[r2SCAN] G-phase Co₁₆Ti₆Si₇, (111) facet: surface energy = 2.4 J/m^2
[r2SCAN] Al₂MnScSi₂ [P6₃/mmc]: V/N = 15 A^3/atom
[PBEsol] Y2Fe3RhGe4 [P-4m2]: V/N = 16 A^3/atom
[r2SCAN] VBiO₄ [C2]: ρ_calc = 5.80 g/cc, energy relative to competing phases = 51 meV per atom, cohesive energy Ec = 5.12 eV per atom; vs measured: VBiO4 (pucherite, Pbcn): density = 6.57 g/cm³ (calculated from X-ray cell)
[r2SCAN+U] Al₂Ni₂O₅ [P3̄]: net spin moment = 0.0 μ_B/atom
[r2SCAN] NiKP₂O₇ [P2₁/c]: V/N = 13 A^3/atom
[r2SCAN] Zr2AuIn2 [P-4m2] (remark: the magnetic order is undecided): maximum magnetic moment on an individual atom = 0.17 μ_B, magnetization = 0.02 T, absolute DOS spin polarization at EF = 17 %, energy change from FM to the most stable non-FM ordering = 0.0 meV per magnetic atom
[r2SCAN+rVV10] SnIrO4 [P21/c]: V/N = 11 A^3/atom
[r2SCAN+rVV10] WRuNbTe₆ [Pmn2₁]: energy relative to competing phases = 72 meV per atom, cohesive energy Ec = 4.38 eV per atom, electronic density of states at the Fermi level N(EF) = 0.27 per eV per atom
[r2SCAN] Ir4Si3 [Pnma]: V/N = 14 A^3/atom
[DD-RSH-CAM with spin-orbit coupling] InLi₃P₂ [I4̄2d]: calculated excess of the smallest direct bandgap over the fundamental bandgap at the DD-RSH-CAM level = 0.00 eV
[r2SCAN] ThFeAsN [P4/nmm]: net spin moment = 0.0 μ_B/atom
[r2SCAN] Ir₅Ni [Pmmn]: bulk modulus = 345 GPa
[r2SCAN] LiCrS2 [P63mc], (0001) surface: surface energy = 0.6 J/m^2
[r2SCAN] Al₂In₃N₅ [Pna2₁]: net spin moment = 0.0 μ_B/atom
[r2SCAN+rVV10] V₂HgO₆ [Pbcn]: ρ_calc = 6.55 g/cc, energy relative to competing phases = 24 meV per atom, cohesive energy Ec = 5.16 eV per atom
[r2SCAN] ScNb3Fe3CoAl16 [P4mm]: V/N = 15 A^3/atom
[r2SCAN+rVV10] BiOS [P2]: V/N = 20 A^3/atom
[r2SCAN] GdO₂ [C2/m]: bulk modulus = 150 GPa
[r2SCAN] BaCaS2 [P-3m1]: net spin moment = 0.0 μ_B/atom
[evGW0 from r2SCAN] InAlB₂O₆ [C2]: minimum direct band gap (evGW0) = 5.74 eV
[r2SCAN] WGaN₃ [Pmn2₁]: V/N = 10 A^3/atom
[r2SCAN] FeO₃ [Imma], (001) facet: surface energy = 0.3 J/m^2
[r2SCAN+rVV10] BaGe(BO3)2 [R-3c]: net spin moment = 0.0 μ_B/atom